HfW3C4 [P-1, triclinic], substitutional Zr on the W site (ZrW) (site 2 of 2), sublattice concentration 1/12 by SCAN+rVV10 (remark: doubtful: it includes the strain energy of another functional's geometry) -> substitution energy -3.28 eV
Hf3Ru4Al [R-3m, rhombohedral], substitutional W on the Hf site (WHf) (14-fold site), sublattice concentration 1/12 by DFT-PBEsol -> substitution energy 1.21 eV
ZrPtIn5 [P4/mmm, tetragonal], substitutional Al on the In site (AlIn) (11-fold site), sublattice concentration 1/20 by DFT-PBEsol -> substitution energy -0.29 eV
Pb2AsI [R3m, rhombohedral], substitutional S on the As site (SAs), sublattice concentration 1/7 by hybrid DFT (HSE06) -> substitution energy -0.24 eV
Nb2GaC MAX phase [P63/mmc, hexagonal], substitutional Zn on the Ga site (ZnGa), sublattice concentration 1/8 by DFT-PBEsol -> substitution energy 0.67 eV
HfNb2Mo [F-43m], Sc substituting for Hf, 1 in 8 by MACE-MPA-0 (machine-learned potential) -> substitution energy 0.57 eV
Mg2Rh5B2Ge [P4/mbm, tetragonal], substitutional Ga on the Ge site (GaGe), sublattice concentration 1/4 by PET-OMAD-S (machine-learned potential) -> substitution energy -0.21 eV
NaCl-type CeSb, substitutional Pb on the Sb site (PbSb), sublattice concentration 1/16 by DFT-PBEsol -> substitution energy 1.44 eV
Ti3B4 [C2/m, monoclinic], substitutional Au on the Ti site (AuTi) (7-fold site), sublattice concentration 1/15 by hybrid DFT (HSE06) -> substitution energy 3.22 eV
Tl3TiOF5 [P1], Sb substituting for Ti, 1 in 4 by r²SCAN+rVV10 (remark: doubtful: it includes the strain energy of another functional's geometry) -> substitution energy 7.34 eV
VW4CN4 [P3m1, trigonal], substitutional F on the N site (F(N)) (site 4 of 4), sublattice concentration 1/16 by r²SCAN+SOC (remark: doubtful: it includes the strain energy of another functional's geometry) -> substitution energy 1.32 eV
Tl3SCl [C2/m, monoclinic], substitutional Pb on the Tl site (PbTl) (next to 3 S), sublattice concentration 1/18 by rVV10 -> substitution energy 0.20 eV